First-principles data

Crystal & Method & Remark & Static dielectric constant & Electronic dielectric constant \\
\hline
amorphous Zn2SiO4 & r2SCAN on r2SCAN+rVV10 cells & a learned potential made the glass & 9.92 & 3.15 \\